{"compound": "Mg3CdTe4", "space_group": "P-43m", "system": "Bi on Cd's site, an ordered alloy", "method": "DD-RSH-CAM", "dNN(Bi–Te) at q = -1 [angstrom]": 3.03, "displacement of Bi from the lattice site in charge state -1 [angstrom]": 1.05}